Relaxed structures from a DFT study of interstitial He at the ⟨100⟩ edge dislocation in W (Im-3m)

They can include metastable forms and reference structures, such as a clean host or a free molecule. Learned potentials proposed many of the starting structures, and made any amorphous part.

The defect in the dipole's cell (HeW588), relaxed in PBEsol with the first 384 atoms held:
589
Lattice="33.445 0 0 0.0809 31.2054 2.2307 0 0 8.9226" pbc="T T T"
W 2.45 0.112 2.232
W 5.795 0.27 2.232
W 12.425 0.322 2.232
W 9.115 0.389 2.233
W 30.802 2.045 2.232
W 0.664 2.185 2.232
W 3.999 2.333 2.232
W 14.274 2.309 2.232
W 7.396 2.539 2.232
W 10.779 2.627 2.232
W 22.636 4.068 2.231
W 25.859 4.076 2.231
W 19.402 4.161 2.232
W 29.096 4.163 2.231
W 16.137 4.323 2.232
W 32.348 4.284 2.231
W 2.171 4.414 2.232
W 12.809 4.541 2.233
W 5.481 4.56 2.232
W 8.957 4.834 2.232
W 21.084 6.326 2.231
W 24.266 6.288 2.231
W 27.449 6.329 2.231
W 17.896 6.437 2.232
W 30.641 6.422 2.231
W 0.392 6.541 2.232
W 14.69 6.59 2.232
W 3.595 6.667 2.232
W 11.393 6.681 2.233
W 6.807 6.814 2.232
W 22.718 8.534 2.231
W 25.854 8.534 2.232
W 19.59 8.608 2.232
W 28.993 8.598 2.231
W 16.487 8.743 2.232
W 32.126 8.707 2.232
W 1.792 8.837 2.232
W 13.454 8.913 2.232
W 4.85 8.987 2.232
W 7.802 9.185 2.233
W 10.563 9.183 2.232
W 21.205 10.814 2.231
W 24.3 10.77 2.231
W 27.401 10.803 2.231
W 18.135 10.932 2.232
W 30.495 10.9 2.231
W 0.12 11.032 2.232
W 15.109 11.109 2.232
W 3.159 11.185 2.232
W 12.132 11.34 2.232
W 6.156 11.366 2.233
W 9.147 11.52 2.232
W 22.769 13.034 2.231
W 25.846 13.027 2.231
W 19.71 13.134 2.232
W 28.918 13.105 2.231
W 31.969 13.237 2.232
W 16.683 13.304 2.232
W 1.557 13.392 2.232
W 13.679 13.516 2.232
W 4.576 13.559 2.232
W 7.603 13.698 2.233
W 10.657 13.694 2.232
W 30.408 15.446 2.232
W 33.437 15.603 2.232
W 15.21 15.702 2.232
W 3.022 15.76 2.233
W 6.063 15.893 2.233
W 9.124 15.944 2.233
W 12.184 15.875 2.233
W 1.46 17.969 2.232
W 4.512 18.101 2.233
W 13.72 18.072 2.232
W 7.584 18.179 2.233
W 10.661 18.172 2.233
W 2.935 20.306 2.233
W 6.028 20.403 2.233
W 9.13 20.437 2.233
W 12.224 20.392 2.233
W 1.303 22.499 2.233
W 4.436 22.608 2.233
W 7.576 22.673 2.232
W 10.712 22.672 2.233
W 2.789 24.784 2.233
W 5.981 24.877 2.233
W 9.164 24.918 2.233
W 12.345 24.88 2.233
W 1.082 26.922 2.233
W 4.334 27.044 2.233
W 7.571 27.131 2.233
W 10.794 27.138 2.233
W 2.628 29.161 2.232
W 5.926 29.295 2.233
W 12.462 29.318 2.232
W 9.198 29.371 2.233
W 0.782 0.036 4.463
W 4.119 0.189 4.463
W 14.101 0.205 4.463
W 7.46 0.346 4.463
W 10.766 0.388 4.463
W 32.454 2.115 4.462
W 15.971 2.182 4.463
W 2.324 2.257 4.463
W 5.684 2.424 4.463
W 12.457 2.529 4.462
W 9.075 2.605 4.463
W 21.022 4.102 4.462
W 24.245 4.059 4.462
W 27.475 4.113 4.462
W 17.77 4.238 4.462
W 30.719 4.221 4.462
W 0.532 4.348 4.462
W 14.488 4.428 4.463
W 3.808 4.481 4.462
W 7.179 4.674 4.463
W 10.594 4.912 4.462
W 22.674 6.297 4.462
W 25.855 6.3 4.462
W 19.489 6.374 4.462
W 29.042 6.37 4.462
W 16.29 6.512 4.463
W 32.237 6.48 4.462
W 1.988 6.603 4.462
W 5.187 6.731 4.463
W 13.061 6.655 4.463
W 8.479 6.904 4.462
W 24.284 8.525 4.462
W 21.151 8.563 4.462
W 27.423 8.559 4.462
W 30.56 8.65 4.462
W 18.032 8.67 4.462
W 0.24 8.77 4.463
W 14.951 8.826 4.463
W 3.329 8.908 4.463
W 11.968 9.009 4.462
W 6.335 9.067 4.464
W 9.197 9.36 4.463
W 22.75 10.782 4.462
W 25.85 10.777 4.462
W 28.95 10.845 4.462
W 19.666 10.865 4.462
W 16.614 11.014 4.463
W 32.033 10.962 4.462
W 1.644 11.107 4.463
W 13.614 11.212 4.463
W 4.661 11.273 4.463
W 7.637 11.475 4.463
W 10.658 11.481 4.463
W 24.307 13.019 4.462
W 21.236 13.073 4.462
W 27.384 13.057 4.462
W 18.192 13.211 4.462
W 30.446 13.166 4.462
W 0.043 13.313 4.463
W 15.179 13.408 4.463
W 3.068 13.475 4.463
W 6.085 13.639 4.463
W 12.176 13.619 4.463
W 9.13 13.722 4.463
W 31.923 15.524 4.463
W 16.715 15.603 4.463
W 1.507 15.683 4.463
W 4.54 15.831 4.463
W 13.7 15.797 4.463
W 7.59 15.933 4.464
W 10.656 15.926 4.463
W 33.387 17.894 4.463
W 2.984 18.04 4.463
W 12.194 18.133 4.463
W 6.046 18.15 4.464
W 9.123 18.187 4.464
W 1.396 20.244 4.463
W 4.48 20.361 4.463
W 7.579 20.429 4.463
W 10.68 20.424 4.464
W 2.869 22.557 4.463
W 6.007 22.647 4.463
W 12.279 22.643 4.463
W 9.146 22.681 4.463
W 1.193 24.726 4.463
W 4.387 24.836 4.464
W 7.574 24.906 4.463
W 10.756 24.91 4.463
W 2.711 26.986 4.463
W 5.955 27.093 4.463
W 9.185 27.148 4.463
W 12.408 27.104 4.463
W 0.975 29.091 4.463
W 4.28 29.231 4.463
W 7.566 29.345 4.463
W 10.829 29.363 4.463
W 32.647 31.17 4.463
W 2.45 0.112 6.693
W 5.795 0.27 6.694
W 12.425 0.322 6.694
W 9.115 0.389 6.694
W 30.802 2.045 6.693
W 0.664 2.185 6.693
W 3.999 2.333 6.693
W 14.274 2.309 6.694
W 7.396 2.539 6.694
W 10.779 2.627 6.694
W 22.636 4.068 6.693
W 25.859 4.076 6.693
W 19.402 4.161 6.693
W 29.096 4.163 6.693
W 16.137 4.323 6.693
W 32.348 4.284 6.693
W 2.171 4.414 6.693
W 12.809 4.541 6.694
W 5.481 4.56 6.694
W 8.957 4.834 6.694
W 21.084 6.326 6.693
W 24.266 6.288 6.693
W 27.449 6.329 6.693
W 17.896 6.437 6.693
W 30.641 6.422 6.693
W 0.392 6.541 6.693
W 14.69 6.59 6.693
W 3.595 6.667 6.693
W 11.393 6.681 6.694
W 6.807 6.814 6.693
W 22.718 8.534 6.693
W 25.854 8.534 6.693
W 19.59 8.608 6.693
W 28.993 8.598 6.693
W 16.487 8.743 6.693
W 32.126 8.707 6.693
W 1.792 8.837 6.693
W 13.454 8.913 6.693
W 4.85 8.987 6.694
W 7.802 9.185 6.694
W 10.563 9.183 6.694
W 21.205 10.814 6.693
W 24.3 10.77 6.692
W 27.401 10.803 6.693
W 18.135 10.932 6.693
W 30.495 10.9 6.693
W 0.12 11.032 6.693
W 15.109 11.109 6.693
W 3.159 11.185 6.693
W 12.132 11.34 6.693
W 6.156 11.366 6.694
W 9.147 11.52 6.694
W 22.769 13.034 6.693
W 25.846 13.027 6.693
W 19.71 13.134 6.693
W 28.918 13.105 6.693
W 31.969 13.237 6.693
W 16.683 13.304 6.693
W 1.557 13.392 6.693
W 13.679 13.516 6.694
W 4.576 13.559 6.694
W 7.603 13.698 6.694
W 10.657 13.694 6.694
W 30.408 15.446 6.693
W 33.437 15.603 6.694
W 15.21 15.702 6.693
W 3.022 15.76 6.694
W 6.063 15.893 6.694
W 9.124 15.944 6.694
W 12.184 15.875 6.694
W 1.46 17.969 6.694
W 4.512 18.101 6.694
W 13.72 18.072 6.694
W 7.584 18.179 6.694
W 10.661 18.172 6.694
W 2.935 20.306 6.694
W 6.028 20.403 6.694
W 9.13 20.437 6.694
W 12.224 20.392 6.694
W 1.303 22.499 6.694
W 4.436 22.608 6.694
W 7.576 22.673 6.694
W 10.712 22.672 6.694
W 2.789 24.784 6.694
W 5.981 24.877 6.694
W 9.164 24.918 6.694
W 12.345 24.88 6.694
W 1.082 26.922 6.694
W 4.334 27.044 6.694
W 7.571 27.131 6.694
W 10.794 27.138 6.694
W 2.628 29.161 6.694
W 5.926 29.295 6.694
W 12.462 29.318 6.694
W 9.198 29.371 6.694
W 0.782 0.036 8.924
W 4.119 0.189 8.924
W 14.101 0.205 8.925
W 7.46 0.346 8.925
W 10.766 0.388 8.925
W 32.454 2.115 8.924
W 15.971 2.182 8.924
W 2.324 2.257 8.924
W 5.684 2.424 8.925
W 12.457 2.529 8.924
W 9.075 2.605 8.925
W 21.022 4.102 8.924
W 24.245 4.059 8.924
W 27.475 4.113 8.924
W 17.77 4.238 8.924
W 30.719 4.221 8.924
W 0.532 4.348 8.924
W 14.488 4.428 8.925
W 3.808 4.481 8.924
W 7.179 4.674 8.924
W 10.594 4.912 8.924
W 22.674 6.297 8.924
W 25.855 6.3 8.924
W 19.489 6.374 8.924
W 29.042 6.37 8.923
W 16.29 6.512 8.924
W 32.237 6.48 8.924
W 1.988 6.603 8.924
W 5.187 6.731 8.925
W 13.061 6.655 8.925
W 8.479 6.904 8.924
W 24.284 8.525 8.924
W 21.151 8.563 8.924
W 27.423 8.559 8.924
W 30.56 8.65 8.924
W 18.032 8.67 8.924
W 0.24 8.77 8.924
W 14.951 8.826 8.924
W 3.329 8.908 8.924
W 11.968 9.009 8.924
W 6.335 9.067 8.925
W 9.196 9.36 8.925
W 22.75 10.782 8.924
W 25.85 10.777 8.924
W 28.95 10.845 8.924
W 19.666 10.865 8.924
W 16.614 11.014 8.925
W 32.033 10.962 8.924
W 1.644 11.107 8.925
W 13.614 11.212 8.924
W 4.661 11.273 8.925
W 7.637 11.475 8.925
W 10.658 11.481 8.925
W 24.307 13.019 8.924
W 21.236 13.073 8.924
W 27.384 13.057 8.924
W 18.192 13.211 8.924
W 30.446 13.166 8.924
W 0.043 13.313 8.925
W 15.179 13.408 8.924
W 3.068 13.475 8.924
W 6.085 13.639 8.925
W 12.176 13.619 8.925
W 9.13 13.722 8.925
W 31.923 15.524 8.924
W 16.715 15.603 8.924
W 1.507 15.683 8.924
W 4.54 15.831 8.924
W 13.7 15.797 8.924
W 7.59 15.933 8.924
W 10.656 15.926 8.924
W 33.387 17.894 8.923
W 2.984 18.04 8.924
W 12.194 18.133 8.924
W 6.046 18.15 8.924
W 9.123 18.187 8.924
W 1.396 20.244 8.924
W 4.48 20.361 8.924
W 7.579 20.429 8.924
W 10.68 20.424 8.924
W 2.869 22.557 8.924
W 6.007 22.647 8.924
W 12.279 22.643 8.924
W 9.146 22.681 8.924
W 1.193 24.726 8.924
W 4.387 24.836 8.924
W 7.574 24.906 8.924
W 10.756 24.91 8.924
W 2.711 26.986 8.924
W 5.955 27.093 8.924
W 9.185 27.148 8.924
W 12.408 27.104 8.924
W 0.975 29.091 8.924
W 4.28 29.231 8.924
W 7.566 29.345 8.924
W 10.829 29.363 8.924
W 32.647 31.17 8.924
W 15.821 0.065 2.232
W 24.233 1.838 2.232
W 20.967 1.89 2.232
W 27.505 1.913 2.231
W 17.658 2.069 2.232
W 21.246 15.33 2.232
W 24.306 15.261 2.232
W 27.367 15.314 2.231
W 18.219 15.503 2.232
W 22.773 17.509 2.232
W 25.827 17.511 2.231
W 28.854 17.647 2.232
W 19.75 17.687 2.231
W 31.872 17.814 2.232
W 16.745 17.901 2.232
W 24.283 19.691 2.232
W 27.275 19.839 2.231
W 21.295 19.862 2.232
W 30.272 20.021 2.232
W 18.316 20.095 2.232
W 33.31 20.173 2.232
W 15.292 20.274 2.232
W 22.869 22.017 2.232
W 25.634 22.014 2.231
W 28.586 22.217 2.232
W 19.969 22.293 2.231
W 31.641 22.368 2.232
W 16.936 22.464 2.232
W 13.837 22.598 2.232
W 26.644 24.393 2.231
W 22.027 24.509 2.231
W 29.844 24.538 2.232
W 18.732 24.619 2.232
W 33.041 24.666 2.232
W 15.529 24.771 2.232
W 24.433 26.394 2.231
W 20.627 26.662 2.231
W 27.964 26.653 2.231
W 31.263 26.794 2.232
W 17.292 26.886 2.232
W 14.026 27.046 2.232
W 22.649 28.594 2.231
W 26.033 28.67 2.231
W 19.158 28.898 2.231
W 29.438 28.879 2.232
W 32.767 29.023 2.232
W 15.771 29.14 2.232
W 24.316 30.825 2.231
W 21.002 30.89 2.232
W 27.637 30.939 2.231
W 17.609 31.143 2.231
W 30.982 31.097 2.232
W 25.013 24.314 4.38
W 22.601 1.846 4.462
W 25.863 1.864 4.462
W 19.317 1.97 4.462
W 29.151 1.977 4.462
W 22.774 15.278 4.462
W 25.84 15.273 4.461
W 19.729 15.405 4.461
W 28.89 15.375 4.462
W 24.301 17.483 4.461
W 21.252 17.581 4.462
W 27.344 17.568 4.462
W 30.362 17.732 4.462
W 18.248 17.796 4.461
W 15.236 17.994 4.462
W 22.772 19.716 4.457
W 25.791 19.738 4.464
W 28.77 19.933 4.462
W 19.809 19.986 4.461
W 31.787 20.099 4.463
W 16.81 20.19 4.462
W 13.762 20.341 4.463
W 24.23 21.864 4.471
W 27.1 22.14 4.463
W 21.45 22.18 4.454
W 30.105 22.297 4.463
W 18.468 22.377 4.461
W 33.192 22.436 4.462
W 15.393 22.537 4.462
W 20.352 24.544 4.462
W 28.26 24.476 4.465
W 31.448 24.603 4.462
W 17.133 24.695 4.461
W 13.939 24.834 4.463
W 22.817 26.325 4.465
W 26.276 26.545 4.457
W 29.63 26.728 4.464
W 18.941 26.781 4.463
W 32.901 26.859 4.462
W 15.659 26.971 4.463
W 24.35 28.611 4.454
W 20.973 28.683 4.464
W 27.755 28.79 4.461
W 17.458 29.027 4.462
W 31.109 28.952 4.463
W 14.112 29.238 4.463
W 22.663 30.826 4.461
W 25.972 30.865 4.462
W 19.328 31.003 4.462
W 29.314 31.021 4.462
W 15.821 0.065 6.694
W 24.233 1.838 6.692
W 20.967 1.89 6.693
W 27.505 1.913 6.693
W 17.658 2.068 6.693
W 21.245 15.327 6.693
W 24.307 15.26 6.693
W 27.368 15.313 6.693
W 18.219 15.501 6.693
W 22.773 17.506 6.693
W 25.828 17.505 6.693
W 28.854 17.648 6.693
W 19.744 17.677 6.693
W 31.872 17.814 6.693
W 16.744 17.901 6.693
W 24.289 19.672 6.693
W 21.284 19.834 6.693
W 27.275 19.843 6.693
W 30.272 20.02 6.693
W 18.314 20.091 6.693
W 33.31 20.174 6.693
W 15.291 20.274 6.693
W 22.818 21.904 6.693
W 25.625 22.025 6.692
W 28.584 22.218 6.693
W 19.952 22.284 6.693
W 31.641 22.369 6.693
W 16.932 22.462 6.693
W 13.836 22.598 6.693
He 23.678 24.147 6.694
W 21.895 24.444 6.692
W 26.646 24.394 6.692
W 29.843 24.54 6.693
W 18.718 24.617 6.693
W 33.04 24.666 6.693
W 15.527 24.771 6.693
W 24.529 26.428 6.692
W 20.616 26.668 6.693
W 27.961 26.652 6.693
W 31.263 26.793 6.693
W 17.291 26.886 6.693
W 14.026 27.047 6.693
W 22.657 28.59 6.692
W 26.037 28.676 6.692
W 19.153 28.901 6.692
W 29.437 28.879 6.693
W 32.767 29.022 6.693
W 15.77 29.14 6.693
W 24.315 30.822 6.692
W 21.002 30.887 6.693
W 27.64 30.942 6.693
W 17.607 31.144 6.693
W 30.982 31.097 6.693
W 22.601 1.847 8.923
W 25.864 1.863 8.923
W 19.317 1.97 8.923
W 29.151 1.977 8.924
W 22.774 15.278 8.924
W 25.84 15.273 8.924
W 19.729 15.406 8.925
W 28.89 15.375 8.924
W 24.3 17.483 8.925
W 21.252 17.582 8.923
W 27.344 17.568 8.924
W 30.362 17.732 8.924
W 18.248 17.796 8.925
W 15.236 17.994 8.924
W 22.773 19.716 8.929
W 25.791 19.738 8.922
W 28.77 19.933 8.924
W 19.809 19.986 8.926
W 31.787 20.099 8.923
W 16.81 20.19 8.924
W 13.762 20.341 8.924
W 24.23 21.864 8.914
W 27.099 22.14 8.921
W 21.449 22.18 8.932
W 30.105 22.297 8.923
W 18.468 22.378 8.925
W 33.192 22.436 8.924
W 15.393 22.537 8.924
W 20.351 24.544 8.923
W 28.26 24.476 8.92
W 31.448 24.603 8.925
W 17.133 24.696 8.925
W 13.939 24.834 8.924
W 22.817 26.326 8.922
W 26.277 26.545 8.928
W 29.63 26.728 8.922
W 18.94 26.782 8.923
W 32.901 26.859 8.924
W 15.659 26.971 8.924
W 24.35 28.61 8.93
W 20.973 28.683 8.923
W 27.755 28.79 8.924
W 17.458 29.027 8.924
W 31.109 28.952 8.923
W 14.112 29.238 8.924
W 22.663 30.826 8.923
W 25.972 30.865 8.923
W 19.328 31.003 8.924
W 29.314 31.021 8.924
W 25.014 24.314 9.007
